aqueous cleavage of the Ga-O bond of Ga(OH)2(H2O)-OIn(OH)2(H2O) (a cluster model of an oxide of In, Ga, Zn or Sn, such as IGZO or ITO) by H2O2 (keeping its O-O bond), 3 additional explicit H₂O, etchant at 1 mol L⁻¹, path starting with binding of the new group at the metal center by ωB97M-V/C-PCM//B3LYP-D4 (remark: this method missed its lab check; the metal has fewer neighbors than in many solids, so may react far more easily than its film; the metal may hold too few waters; ωB97M-V's barriers on metals are below measured ones; forms with a further bridge, which can be much lower, were left out) => Δ‡G at 25 °C (greatest increase from the reactants or any preceding local minimum) 48.8 kJ/mol, common logarithm of the transition-state theory (TST) rate per bond per second in 1 molar etchant at 25 °C 4.2